Simulation summary

Al1 Cd1 Li1 Mg1 Te4 [I$\bar{4}$, No. 82] by r2SCAN+rVV10 → calculated E$_{g}$^dir 2.20 eV
In$_{4}$Se$_{3}$ (tetraindium triselenide) [Pnnm, No. 58] by the study of doping limits (r2SCAN+rVV10, against HSE06's band edges) → n-type Fermi-level pinning position below the conduction band edge -0.21 eV, p-type pinning level E$_{pin}$ − E$_{VBM}$ 0.26 eV
Al2 Cu1 Li1 S4 [P2$_{1}$, No. 4] by r2SCAN → bulk modulus 66 GPa
Be4 N4 Zr1 [C2/c, No. 15] by HSE06 with spin-orbit coupling where it matters, at 300 K → m*$_{DOS}$,h (HSE06) 0.97 m_0
Mg2GaSbO6 [R3] by r2SCAN+rVV10 → bulk modulus 188 GPa
HgMnO3 [P-1] by r2SCAN+U → heat of formation -1.3 eV atom⁻¹
Au2 Rh2 Sc3(001) slab [I4/mmm, No. 139], slab: large by r2SCAN → meta-GGA (r2SCAN) adsorption energy for *H -0.05 eV
Ir7 Tl1 W2 [I4/mmm, No. 139] by r2SCAN → magnetization M 0.0 μB per atom